First-principles data

We ran r2SCAN+rVV10 on Ca6PtSb2 [P-62m] and found that its nearest-neighbour Ca–Pt distance is 3.00 Å and its nearest-neighbour Ca–Sb distance is 3.18 Å.
When Ba3EuRu2O9 [P63/mmc] is calculated with DFT (r2SCAN), the nearest-neighbour Ru–O distance is 1.91 Å, the nearest-neighbour Eu–O distance is 2.27 Å and the nearest-neighbour Ba–O distance is 2.85 Å.
We ran DFT (r2SCAN) on Ca3InNi8 [R3m] and found that its NN Ni–Ni separation is 2.44 Å, its nearest-neighbour Ca–Ni distance is 2.86 Å and its nearest-neighbour Ni–In distance is 2.89 Å.
We ran DFT (r2SCAN) on B4CuSc [Pbam] and found that its NN B–B separation is 1.71 Å, its nearest-neighbour Cu–B distance is 2.20 Å and its nearest-neighbour Sc–B distance is 2.52 Å.